Computed values

Within DD-PBE0, the F-for-O substitution in amorphous Ga-Zn oxide with 1 Ga to every 5 Zn (at an O site originally bonded to Ga at 1.82 Å, Zn at 1.94 Å, Zn at 2.07 Å, Zn at 2.11 Å, Fermi level at the conduction band minimum, against ½F2 and ½O2) (remark: a learned potential made the glass; not checked against measurements; one site in one model) is found to have a formation energy (charge +1) of -0.13 eV.